First-principles data

ordered GaTa0.5Nb0.5O4 (space group Cmmm, orthorhombic), at 6 GPa / B3LYP / theoretical bandgap energy 3.61 eV